[DFT-PBEsol] W (space group Im-3m), Fe on W's site at the 1/2⟨111⟩ screw dislocation, Burgers vector 1/2⟨111⟩, line along ⟨111⟩, one defect per 8.2 Å of line (remark: the same calculation in r2SCAN missed its lab check): dislocation binding energy Eb (Eb > 0 means attraction) = 0.58 eV
[rev-vdW-DF2] Mo((CH3)3CNH)(NH2) adsorbed on Mo/N-terminated β-Mo2N(001) (remark: this method missed its lab check; the program warned about an electronic state): formation energy relative to Mo(s), CH4(g), NH3(g) and H2(g) = 0.91 eV